{"compound": "LiGaO2", "space_group": "Pna21", "system": "+1% biaxial strain in the (010) plane, other dimensions held", "method": "mBJ", "effective mass of electrons [mₑ]": 0.51}
{"compound": "BiSbGa2Te6", "system": "isolated sheet", "method": "GLLB-SC", "effective mass of electrons [mₑ]": 0.23}
{"compound": "InAlN2", "space_group": "P3m1", "system": "+1% biaxial strain in the (0001) plane", "method": "RPBE+D3", "effective mass of electrons [mₑ]": 0.16}
{"compound": "orthorhombic La2YScO6 (lanthanum yttrium scandium oxide)", "space_group": "No. 38", "system": "pressure: 15 GPa", "method": "DFT (LDA)", "remark": "doubtful", "effective mass of electrons [mₑ]": 2.25}
{"compound": "monoclinic ordered Ga0.5Al0.5N", "space_group": "No. 8", "system": "under biaxial strain of -3.6% in the (100) plane", "method": "DFT-PBE", "effective mass of electrons [mₑ]": 0.25}
{"compound": "monoclinic TaNbSe5 (tantalum niobium selenide)", "space_group": "No. 8", "method": "DFT-PBE", "remark": "doubtful", "effective mass of electrons [mₑ]": 0.88}
{"compound": "MoSeTe", "space_group": "P-6m2", "method": "PBE+D3(BJ)", "remark": "doubtful", "effective mass of electrons [mₑ]": 0.48}
{"compound": "tetragonal K2TaNbO6 (potassium tantalum niobium oxide)", "space_group": "No. 123", "method": "mBJ", "remark": "doubtful", "effective mass of electrons [mₑ]": 0.53}
{"compound": "monoclinic Sc4InYN6 (scandium indium yttrium nitride)", "space_group": "No. 8", "method": "vdW-DF-cx", "effective mass of electrons [mₑ]": 0.30}
{"compound": "MgZnGe2O6", "space_group": "R3", "method": "r2SCAN+rVV10", "effective mass of electrons [mₑ]": 0.30}
{"compound": "Pb6SeTe5", "space_group": "C2/m", "system": "+2.4% biaxial strain in the (100) plane, other dimensions held", "method": "DFT-PBE", "effective mass of electrons [mₑ]": 0.14}
{"compound": "orthorhombic KBiHf2O6 (potassium bismuth hafnium oxide)", "space_group": "No. 25", "system": "+3% strain along the [100] axis, no transverse cell relaxation", "method": "DFT-PBEsol", "remark": "doubtful", "effective mass of electrons [mₑ]": 1.39}
{"compound": "rhombohedral InGaZnO4 (IGZO)", "space_group": "No. 160", "system": "under biaxial strain of +0.75% in the (0001) plane", "method": "DFT-PBE", "effective mass of electrons [mₑ]": 0.18, "measured": "unstrained InGaZnO4 (amorphous): electron mass = 0.34 m_e"}
{"compound": "AlN (aluminum nitride)", "system": "under biaxial strain of -0.8% in the (10-10) plane", "method": "r2SCAN+D3(BJ)", "effective mass of electrons [mₑ]": 0.32}
{"compound": "Na3MnCPO7", "space_group": "P21/m", "method": "DFT-PBEsol", "effective mass of electrons [mₑ]": 0.53}
{"compound": "HgAl2S4", "space_group": "I-4", "method": "DFT-r2SCAN", "effective mass of electrons [mₑ]": 0.28}